clean Ru(0001), band of the in-plane vibration of H bonded to three Ru (the higher in wavenumber of 2 such; 6 modes per cell) at the reacting site after the step SiH2* → SiH* + H* (earlier: SiH4 dissociates at its bond to H, then the fragment gives H to the face), simulation cell of 1.0 nm²; DFT-PBEsol (remark: such values missed their lab check in r2SCAN+rVV10; one H had left the Si atom beforehand, which the equation doesn't show; the product may have lower forms); harmonic wavenumber (intensity-weighted mean): 840 cm-1
β-Si3N4(0001) with 6.0 OH and 6.0 NH per nm², band of the O-H stretch of hydrogen-bonded OH bonded to Si (4 modes per cell) at the reacting site before the step O-H* + Hf(NMe2)4 → O-Hf(NMe2)3* + HNMe2, 1.5 nm² cell; r²SCAN+rVV10 (remark: such values missed their lab check in r2SCAN+rVV10); harmonic wavenumber (intensity-weighted mean): 3610 cm-1; harmonic wavenumber with D in place of H: 2627 cm-1
clean Mo(110), band of the rock of CH2 bonded to C and three Mo (one mode per cell) at the reacting site before the step Et* + H* → C2H6 (earlier: C2H6 dissociates at a bond to H), simulation cell of 1.1 nm²; DFT-PBEsol (remark: such values missed their lab check in r2SCAN+rVV10); harmonic wavenumber: 656 cm-1
α-cristobalite SiO2(101) surface with 4.9 single silanol groups per nm², band of the wag of CH2 bonded to two C (mixed with the twist of CH2 bonded to two C; 4 modes per cell) at the reacting site after the step O-H* + Ir(EtCp)(cod) → O-Ir(cod)* + EtCpH (cod = 1,5-cyclooctadiene), simulation cell of 1.6 nm²; rev-vdW-DF2 (remark: such values missed their lab check in r2SCAN+rVV10; the product may have lower forms); harmonic wavenumber (intensity-weighted mean): 1303 cm-1
amorphous InGaZnO4 with 6.9 OH per nm², band of the O-H stretch of hydrogen-bonded OH bonded to Ga and In (one mode per cell) at the reacting site before the step O-SiH2(NHtBu)* + H2O → O-SiH2(OH)* + tBuNH2 (earlier: SiH2(NHtBu)2 binds at O-H and loses NHtBu as tBuNH2), 1.2 nm² cell; rev-vdW-DF2 (remark: such values missed their lab check in r2SCAN+rVV10; one small patch, and a learned potential made the glass); harmonic wavenumber: 3005 cm-1
H/Si(100)-(2×1) at 1 ML coverage (one H on each dimerized Si), band of the symmetric Si-Cl stretch of Cl bonded to Si (mixed with the Si-Si stretch of Si bonded to three Cl and Si; motion of the slab's own bonds; one mode per cell) at the reacting site after the step Si-H* + SiCl4 → Si-SiCl3* + HCl, simulation cell of 1.2 nm²; DFT-PBEsol (remark: the product may have lower forms; less sure, as it couples to atoms that were held); harmonic wavenumber: 380 cm-1
cubic yttria in Ia-3, cubic, Hf_{Y}–H_{i} complex, charge 0, C1 symmetry, local vibrational mode: the 2nd highest of 3; RPBE at r²SCAN's lattice; harmonic wavenumber: 1081 cm-1
cubic aluminum arsenide, Be_{Al}–V_{As} complex, charge 0, C3v symmetry, local vibrational mode: the highest of 2, 2-fold degenerate; HSE06 at r²SCAN's lattice; harmonic wavenumber (64-site cell, one k-point): 569 cm-1
hydroxylated (-111)-oriented monoclinic HfO2 surface with 2.3 × 10¹⁴ terminal and 2.3 × 10¹⁴ bridging OH per cm², band of the scissor of CH2 bonded to C and Ga (2 modes per cell) at the reacting site after the step O-H* + GaEt3 → O-GaEt2* + C2H6, simulation cell of 1.3 nm²; r²SCAN+rVV10 (remark: such values missed their lab check in r2SCAN+rVV10; the product may have lower forms); harmonic wavenumber (intensity-weighted mean): 1439 cm-1; harmonic wavenumber with D in place of H: 1052 cm-1
Ge(111), with one H on each top Ge atom, band of the bend of GeH bonded to three Ge (8 modes per cell) at the reacting site after the step Ge-H* + MoO2Cl2 → Ge-MoO2Cl* + HCl, 1.2 nm² cell; DFT-PBEsol (remark: the product may have lower forms); harmonic wavenumber (intensity-weighted mean): 540 cm-1
hydroxylated α-Al2O3(0001) surface with 15.3 bridging OH groups per nm², band of the bend of OH bonded to two Al (the highest in wavenumber of 3 such; one mode per cell) at the reacting site after the step O-SiMe3* + Al2Me6 → O-Al2Me5* + SiMe4 (earlier: SiMe3(NMe2) binds at O-H and loses NMe2 as HNMe2), simulation cell of 1.4 nm²; r²SCAN+rVV10 (remark: such values missed their lab check in r2SCAN+rVV10; the product may have lower forms); harmonic wavenumber: 1032 cm-1; harmonic wavenumber with D in place of H: 764 cm-1
zinc-blende indium phosphide, Mg_{In}–P_{In} complex, charge 0, C1 symmetry, local vibrational mode: the 2nd highest of 12 found about its light atoms; RPBE at r²SCAN's lattice (remark: further local modes may be missing); harmonic wavenumber (64-site cell, one k-point): 380 cm-1
ordered Hf0.5Zr0.5O2 in Pc, monoclinic, C_{O}–Y_{Hf} complex, polar orthorhombic phase, Hf and Zr in alternate (001) planes, charge +1, at a 3-fold site of O, C1 symmetry, local vibrational mode: the only one; RPBE at r²SCAN's lattice (remark: its lab check passed, but had no case like this); harmonic wavenumber: 929 cm-1
cubic indium(III) oxide, Mo_{In}–O_{i} complex, charge 0, C1 symmetry, local vibrational mode: the highest of 6; HSE06 at r²SCAN's lattice (remark: its lab check passed, but had no case like this); harmonic wavenumber: 831 cm-1
2H-tungsten diselenide in P63/mmc, hexagonal, N_{Se}, 2H polytype, at the measured lattice, charge 0, C3v symmetry, local vibrational mode: the 2nd highest of 3, 2-fold degenerate; DFT-PBEsol; harmonic wavenumber: 583 cm-1
clean (110) facet of rutile TiO2, band of the symmetric Mo-O stretch of O bonded to Mo and two Ti (mixed with the Mo-O stretch of O bonded to Mo and Ti; one mode per cell) at the reacting site after the step MoO2Cl2 → MoO2Cl* + Cl*, simulation cell of 1.1 nm²; rev-vdW-DF2 (remark: such values missed their lab check in r2SCAN+rVV10; the product may have lower forms; less sure, as it couples to atoms that were held); harmonic wavenumber: 642 cm-1
hexagonal lanthana in P-3m1, trigonal, Ge_{La}–O_{i} complex, charge -1, C1 but nearly Cs symmetry, local vibrational mode: the highest of 5, mainly a stretch of Ge-O; PBEsol at r²SCAN's lattice (remark: its lab check passed, but had no case like this; the structure may be metastable in r2SCAN; the structure changed as it relaxed); harmonic wavenumber: 741 cm-1
cubic Sc2O3 in Ia-3, F on O's site next to interstitial H, charge -1, C1 symmetry, local vibrational mode: the 2nd highest of 3; RPBE at r²SCAN's lattice; harmonic wavenumber (80-site cell, one k-point): 1261 cm-1
CuAu-type In0.5Ga0.5As, Si_{In}–V_{In} complex, In and Ga in alternate (001) planes (the real alloy is mostly random), charge -2, Cs symmetry, local vibrational mode: the highest of 3; HSE06 at r²SCAN's lattice; harmonic wavenumber (64-site cell, one k-point): 380 cm-1
4H-SiC in P63mc, Mg on Si's site next to Si on C's site, 4H polytype, charge +4, Cs symmetry, local vibrational mode: the highest of 2 found about its light atoms, mostly of atoms other than the defect's Si, in a phonon gap; PBEsol at r²SCAN's lattice (remark: its lab check passed, but had no case like this; further local modes may be missing); harmonic wavenumber: 657 cm-1
wurtzite zinc oxide in P63mc, hexagonal, In_{Zn}–N_{O} complex, charge 0, C3v symmetry, local vibrational mode: the 2nd highest of 2, 2-fold degenerate; PBEsol at r²SCAN's lattice (remark: its lab check passed, but had no case like this); harmonic wavenumber: 607 cm-1
monoclinic ZrO2 in P21/c, Si on Zr's site next to Si on Zr's site, charge 0, C1 symmetry, local vibrational mode: the 3rd highest of 3; HSE06 at r²SCAN's lattice (remark: its lab check passed, but had no case like this); harmonic wavenumber (72-site cell, one k-point): 879 cm-1
cubic gallium arsenide, O_{As}–Si_{Ga} complex, charge +2, Cs symmetry, local vibrational mode: the 3rd highest of 4; RPBE at r²SCAN's lattice; harmonic wavenumber (64-site cell, one k-point): 385 cm-1
GaN(10-10), with one NH2 on each top Ga and one H on each top N, band of the Ga-N stretch of NH2 bonded to Ga (4 modes per cell) at the reacting site before the step N-H* + HfCl4 → N-HfCl3* + HCl, 1.0 nm² cell; rev-vdW-DF2; harmonic wavenumber (intensity-weighted mean): 577 cm-1